Simulation summary

Crystal; Space group; System; Method; net magnetic moment μ [μ_B/atom]
Mn2Co3Pt2Ni; I-4m2; -; HSE12; 1.89
GdCu2; Imma; +3% biaxial strain in the (001) plane, other dimensions held; HSE; 2.48
tetragonal lanthanum chromate(V) (LaCrO₄); No. 88; -; r²SCAN; 0.17
tetragonal AlMnBi₂O₆; No. 123; -; vdW-DF2; 0.38
rhombohedral Zn₄Co₃; No. 166; -; GGA-PBEsol; 0.48
triclinic C₁₂H₁₁Cl₃CoN₆; No. 2; at 1 GPa; PBEsol+SOC; 0.09
Ti7Fe4Co2; C2/m; -; BEEF-vdW; 0.27
tetragonal AuNi₆Ir; No. 123; on the lattice of IrNi6Cu; HSE; 0.82
monoclinic Ni₂CoFe₃; No. 12; on the lattice of Fe3CoPd2; rVV10; 1.79
Ti4CoCu8Al3; P4/mmm; -; r²SCAN; 0.32
tetragonal Ni₂NpGe₂; No. 123; -; HSE12; 0.00
orthorhombic Al₂PtCo₃Ir₂; No. 47; -; r2SCAN+rVV10; 0.82